First-principles data

Task: estimate the PBEsol on r2SCAN geometries result for an Rb atom inserted into amorphous InGaZnO4 (Fermi level at mid-gap) (remark: not checked against measurements; a learned potential made the glass).
Answer: preferred charge state 1 e